Within LAK on r²SCAN geometries, an In atom (bonded to 4 O; to 5 O without the defect; 2.32 Å from the defect) at an O vacancy with one H 2.7 Å away (charge -1; as H on metal; the missing O was bonded to 1 In, 1 Ga and 1 Zn; the metals nearest to the vacant site are Ga at 1.6 Å, Zn at 1.7 Å, In at 2.3 Å, Zn at 3.2 Å and Zn at 3.7 Å) in amorphous multicomponent oxide with In, Ga and Zn cations in a mole ratio of 5:1:6 (remark: such values missed their lab check, which had only other elements; a learned potential made the glass; it may ionize in a larger cell; metals trap two of the electrons, and in HSE06 such forms are almost never as stable as charge +1) is found to have a quadrupole coupling constant C_Q of ¹¹⁵In of -299 MHz.
Within r2SCAN, Al-for-Ta substitution at the (10-11) twin interface in WC-type TaN (Ta substitutional site, 1.0 Å off the boundary plane, 1 solute/0.90 nm²) (remark: not checked against measurements) is found to have a solute binding energy relative to a substitutional site in bulk TaN, negative if bound of -0.68 eV.
Diffusion of interstitial F in divanadium nitride (space group P-31m) (direction of minimum diffusion coefficient: [001]) was studied in PBEsol + harmonic transition-state theory on rescaled r²SCAN geometries and vibrations (remark: not checked against measurements; reaching this path from the most stable site may cost more), where its base-10 logarithm of the diffusivity D (m²/s) at 100 °C equals -33.1, its base-10 logarithm of the diffusivity D (m²/s) at 400 °C equals -21.1, its base-10 logarithm of the diffusivity D (m²/s) at 800 °C equals -15.6, its activation energy for diffusion from the Arrhenius slope at 400 °C equals 1.98 eV and its log10 D0 (D0 in m²/s, T = 400 °C) equals -6.3.
An F atom (bonded to Cl; F-Cl 1.66 Å) of intact adsorbed ClF3 on fluorinated monoclinic HfO2(001), with 7.6 bridging F per nm² (coverage 0.95 per nm²) was studied in r²SCAN ΔSCF on r²SCAN+rVV10 geometries (remark: not checked against measurements; one of several forms of this termination; the surface is metastable, as it has a lower form; at best metastable, as a reacted form is lower), where its initial-state part of the F 1s shift (relative to F bonded to Cl in gaseous ClF3, 1.71 Å from its heavy neighbour) equals 1.95 eV.
A surface Zr atom (bonded to 6 O, and to Br of the adsorbate; 1.5 Å below the adsorbate-free surface's top heavy atom; one of 2 alike) beside intact adsorbed HfBr4 on hydroxylated monoclinic ZrO2(-111), with 4.5 bridging OH per nm² (coverage 0.75 per nm²) was studied in r²SCAN+rVV10 (remark: a bond of the surface opens), where its length of the shortest zirconium–oxygen bond equals 2.03 Å, its length of the longest zirconium–oxygen bond equals 2.30 Å and its d(Zr–Br_ads) equals 3.08 Å.
A (01-11)-oriented surface of silicon dioxide (space group P3121) (α-quartz structure, 16.7 Å slab, relaxed in the 1×1 cell, cut between atomic planes 0.94 Å apart, with O outermost on both sides, for the O atom 1.22 Å below the outermost atom) was studied in r2SCAN (remark: the slab may have begun to change phase, so it may depend on the thickness; the clean faces are a reconstruction, which may need heat to form; may depend on the slab's thickness; the indices depend on the axes' setting, which may be turned 180° about c from the usual one), where its outward displacement from the ideal bulk position equals 0.35 Å, its lateral displacement relative to the bulk-terminated position equals 0.28 Å, its Bader charge equals -1.63 e and its d_min(O-Si) equals 1.613 Å.
thermal ALD of Ti5Si3 on Si/Ti-terminated Ti5Si3(0001) using TiF4 and then SiH3CH3 (doses: 10 Pa for 2 s then 100 Pa for 10 s, with 5 s purges) was studied in a mean-field microkinetic model on RPBE//rev-vdW-DF2 (worse than guessing on published processes) (remark: this model missed its lab check; saturation is unsure, as dense layers rebuild the surface; no growth of Ti5Si3; that may be false, as this functional puts deposition too far uphill), where its net Si growth per cycle at 100 °C equals 0.00 atoms/nm² and its net Ti growth per cycle at 100 °C equals 0.00 atoms/nm².
Within LC-ωPBE-D3(BJ)/SMD//B3LYP-D4, the aqueous reaction H2O2 + H16GeO2Si9 (SMILES [OH][Ge]1([OH])[SiH]2[SiH2][SiH]3[SiH2][SiH]([SiH2]2)[SiH2][SiH]1[SiH2]3) → H2O + H16GeO3Si9 (SMILES [OH][Ge]1([OH])[O][SiH]2[SiH2][SiH]3[SiH2][SiH]([SiH2]2)[SiH2][SiH]1[SiH2]3) (undissociated molecules at 1 mol/L in pure water, no explicit solvent) (remark: checked against only a few measurements) is found to have a reaction Gibbs energy ΔrG at 25 °C of -424.7 kJ/mol.
An O atom (bonded to 2 Ga and 2 Zn; 3.90 Å from the defect) at an O vacancy (charge 0; the missing O was bonded to 2 In and 1 Zn; nearest metals In at 1.9 Å, Zn at 2.3 Å, Zn at 2.6 Å, In at 2.7 Å and Zn at 3.2 Å) in amorphous multicomponent oxide with In, Ga and Zn cations in a mole ratio of 2:1:2 was studied in r2SCAN (remark: such values missed their lab check; a learned potential made the glass; it may ionize in a larger cell), where its C_Q (e²qQ/h) of ¹⁷O equals 1.83 MHz and its quadrupolar asymmetry parameter ηQ equals 0.21.
Within r2SCAN, Si on C's site near the interface of SiO2 on 4H-SiC(1-100) (1.0 Å into the 4H-SiC from interface 2, at a site bonded to 4 Si) (remark: one site in one model; the same calculation in HSE06 missed its lab check) is found to have an E(+1/0) − EV in terms of the 4H-SiC valence band edge of 0.19 eV.
Within r2SCAN, Pt diffusing by the vacancy mechanism in titanium aluminum carbide Ti2AlC (space group P63/mmc) (substitutional on the Al site, paired with V_Al) (remark: not checked against measurements) is found to have a solute–vacancy binding enthalpy at 0 K (positive when the pair is bound) of 0.25 eV.
Within HSE06, diffusion of interstitial vanadium in argutite (germanium oxide) (path: the lowest for long-range travel along one line, charge +3) (remark: the supercell may bias an open shell's anisotropy; not checked against measurements) is found to have a ΔP_min, lowest principal value of the transition-state elastic dipole tensor less the orientational average of the ground-state one (P > 0 for expansion) of -0.6 eV, a middle eigenvalue of ΔP = P_saddle − ⟨P_ground state⟩, with ⟨ ⟩ the average over orientations (positive for lattice expansion) of 2.5 eV and a ΔP_max, largest principal elastic dipole of the transition state after subtracting the orientation-averaged ground-state dipole (positive for dilatation of the crystal) of 2.5 eV.